First-principles data

crystal, space group, system, theory, "distance from the Mn atom to its nearest neighbour, Se (charge +1) [Å]", displacement of the Mn atom from the lattice site (charge +1) [Å], "distance from the Mn atom to its nearest neighbour, Se (charge 0) [Å]", displacement of the Mn atom from the lattice site (charge 0) [Å], "distance from the Mn atom to its nearest neighbour, Se (charge -1) [Å]", displacement of the Mn atom from the lattice site (charge -1) [Å]
2H-MoSe2, #194, molybdenum-site manganese, DD-RSH-CAM, 2.52, 0.01, 2.52, 0.09, 2.51, 0.04